[GGA-PBEsol] MnPdSi2Y [I-4m2, no. 119]: atomic volume = 16 A^3/atom
[GGA-PBEsol] Br4CsF2RbV [I-4m2, no. 119]: atomic volume = 31 A^3/atom